First-principles data

formula & symmetry & case & functional & B0 [GPa] \\
\hline
tetragonal YSc2In2N5 & I4/mmm & - & PET-OMat-S (machine-learned potential) & 164 \\
cubic perovskite BaNbO3 & Pm-3m & at 2 GPa & vdW-DF2 & 163 \\